First-principles data

[RPBE on r²SCAN geometries] TaN in #187, Ir in solid solution, element-rich limits at μ_i = μ_i(pure element) or where a vacancy formation energy reaches zero, other compounds neglected (remark: the same calculation in r2SCAN missed its lab check): activation energy for N-vacancy-mediated diffusion at equilibrium under Ta-rich conditions, referenced to the most stable site = 7.35 eV, equilibrium activation energy for diffusion by the N vacancy mechanism, relative to its most stable site (N-rich limit) = 13.02 eV